Simulation summary

According to GGA-PBEsol, W5Mo (space group P4/mmm, tetragonal) has an average volume per atom of 16 A^3/atom.

According to HSE, FeRu3Al4 (space group P4/mmm, tetragonal) (constrained to the FeNi3Al4 lattice) has a DOS near EF (about ±0.2 eV) of 0.250 states/eV per atom, a spin polarization around the Fermi energy of 0.10 % and a highest spin moment of any atom of 2.453 Bohr magnetons.

At the evGW0@r2SCAN level, Mg6SO3Se2 (space group P1, triclinic) shows a calculated smallest direct gap of 3.903 eV.

At the SevenNet-l3i5+D3(BJ) (machine-learned potential) level, Sc4Se3SCl4 (space group Fmm2, orthorhombic) ((001) biaxial strain, ε = -2%) shows a minimum optical phonon frequency ω_min at the Γ point (imaginary modes negative) of 61.84 cm⁻¹.

At the DFT-LDA level, In2AlGaPAs3 (space group Cm, monoclinic) shows an average volume per atom of 24 A^3/atom.

At the HSE level, MgHg3S2Te2 (space group R3m) (+1% biaxial strain in the (0001) plane) shows an average volume per atom of 30 A^3/atom.

At the GGA-PBEsol level, Hf4AlB2Te (space group P-6m2, hexagonal) (constrained to the Hf4AlC2Te lattice) shows a DOS near EF (about ±0.2 eV) of 0.556 states/eV per atom.

At the r²SCAN level, HfZrP2S2 (space group Imm2) (on the lattice of HfZrAs2S2) shows an average distance from each atom to its closest neighbor of 2.514 Å and a mean bond length between the P site and its 6 nearest neighbours of 2.734 Å.

According to PET-OMat-S (machine-learned potential), In3Al2P5 (space group R3m) has a c44 of 32.28 GPa, a Voigt-Reuss-Hill Poisson ratio ν_VRH of 0.270, a theoretical Vickers hardness (Hv, empirical model) of 5.486 GPa, a longitudinal sound velocity vl (polycrystalline) of 5.497 km s⁻¹, a S-wave velocity of the polycrystalline material of 3.086 km s⁻¹ and a Debye temperature from elastic wave velocities of 354.1 K.

According to MACE-MPA-0 (machine-learned potential), CsRbGa2O4 (space group I-4, tetragonal) has an average volume per atom of 18 A^3/atom.

At the PET-OMat-S (machine-learned potential) level, Zr2RuIn (space group P4/mmm, tetragonal) shows a formation energy per atom of -0.4 eV atom⁻¹.

At the PBEsol on HSE06 bands + SOC level, GaAlSb2 (space group R3m, rhombohedral) (4 GPa) shows an electron mobility averaged over all directions at room temperature of 2028 cm²/(V s), an ab-plane electron mobility μe at room temperature of 2249 cm²/(V s) and a c-axis electron mobility at room temperature of 1586 cm²/(V s). When Al0.5Ga0.5Sb (alloy, F-43m) is measured, the electron mobility is 119 cm²/(V s) (film, 4.1e+17 carriers per cm³, 300 K, Hall mobility, n-type, Te-doped, in the dark).

According to r2SCAN+SOC, Cs2PbF2At2 (space group I4/mmm, tetragonal) (1.5 GPa) has a calculated smallest direct gap of 1.789 eV.

According to r²SCAN, V4CN3 (space group Cmm2) has a formation energy per atom of -1.1 eV atom⁻¹.

At the GGA-PBEsol level, Cu3Zn5 (space group Cmmm, orthorhombic) (constrained to the Pt3Zn5 lattice) shows a λe-ph of 0.408 and a conduction-electron mean free path at room temperature of 15.41 nm.

At the r2SCAN+SOC level, Mg4PdAg2 (space group R-3m, rhombohedral) shows an average volume per atom of 19 A^3/atom.

At the r²SCAN level, Rb2KTeH (space group P4/mmm, tetragonal) (uniaxial [100] strain of +2%) shows a calculated Eg of 2.8 eV.

According to DFT-LDA, PtNi2Ge3 (space group P4/mmm, tetragonal) has a bulk modulus K of 166 GPa.

At the GGA-PBEsol level, Y3NiIn2Al3 (space group P-62m) shows a c33 of 136.4 GPa, a c44 of 82.11 GPa, a Voigt-Reuss-Hill Poisson ratio ν_VRH of 0.227, a longitudinal sound velocity vl (polycrystalline) of 5.296 km s⁻¹, a S-wave velocity of the polycrystalline material of 3.149 km s⁻¹ and a Debye temperature from elastic wave velocities of 377.3 K.

According to r²SCAN, PbAg2S2 (space group P-3m1) has a formation energy per atom of -0.3 eV atom⁻¹.

At the r²SCAN level, LaPdGaSn (space group R3m) (on the lattice of LaPdGaAl) shows an average distance from each atom to its closest neighbor of 2.708 Å and a mean bond length between the Sn site and its 6 nearest neighbours of 2.800 Å.

At the PET-OMAD-S (machine-learned potential) level, CaZnAgSi2 (space group I-4m2, tetragonal) shows a G_VRH of 46.16 GPa, a Young's modulus (Voigt–Reuss–Hill average) of 116.3 GPa, a c11 of 144.7 GPa, a c12 of 31.80 GPa, a c13 of 52.66 GPa and a c33 of 170.9 GPa.

According to RPA@r2SCAN, Ga2B2N2SbAs (space group Cm, monoclinic) has a formation energy per atom of -0.1 eV atom⁻¹.

At the GFN1-xTB (tight binding) level, GeSi7 (space group P-4m2, tetragonal) ((001) biaxial strain, ε = +4.5%) shows a total energy per atom referenced to zero strain of 32.11 meV/atom and an avg. in-plane stress (+ = tension) of 4.797 GPa.

At the PET-OMat-S (machine-learned potential) level, TiRhPtAl (space group I-4m2, tetragonal) (constrained to the TiCoPtAl lattice) (remark: without LO-TO splitting) shows a maximum zone-center phonon frequency (no LO-TO splitting) of 352 cm⁻¹.

At the HSE level, K2PbSTe (space group P21/m, monoclinic) shows a calculated Eg of 1.7 eV.

According to Tersoff (force field), Ge3Si (space group P3m1) (+2% biaxial strain in the (0001) plane) has an average volume per atom of 23 A^3/atom.

According to WC, SnCuS2 (space group Pmna, orthorhombic) has a DOS near EF (about ±0.2 eV) of 0.482 states/eV per atom.

According to vdW-DF2, RbKMg2Sb2 (space group P4mm, tetragonal) has an effective mass of electrons of 0.12 m₀.

At the MACE-MPA-0 (machine-learned potential) level, Fe2AlV (space group Cmmm, orthorhombic) shows an average volume per atom of 12 A^3/atom.

At the PET-OMAD-S (machine-learned potential) level, chalcopyrite magnesium germanium phosphide shows a formation energy per atom of -0.3 eV atom⁻¹.

At the r²SCAN level, Ba2La2O2Se3 (space group C2/m, monoclinic) shows a formation energy per atom of -2.8 eV atom⁻¹.